First-principles data

SiOCH model surface of methylated a-SiO2 (2.8 Si-CH3/nm², 1.4 OH/nm²), reaction O-H* + IMe → O* and (IMe·H)* (IMe = 1,3-dimethylimidazol-2-ylidene), 1.45 nm² supercell; ωB97M-V//r2SCAN+rVV10 with a CCSD(T) cluster correction (remark: r2SCAN+rVV10 missed its lab check on barriers; one patch of a glass that a learned potential made; the slab may have a lower form); TS energy relative to separated reactants -1.15 eV
bare Ru(0001) slab, Al atom (bonded to 3 C, and to 3 Ru of the surface) of intact adsorbed AlEt3, at a coverage of 0.99/nm²; PBEsol ΔSCF on r2SCAN+rVV10 geometries (remark: not checked against measurements; partly dissociated, with a bond stretched by over 18%); core-level Al 2p3/2 binding-energy shift (relative to Al bonded to 3 C in gaseous AlEt3, after adding the adsorbate-free surface's work function) -1.04 eV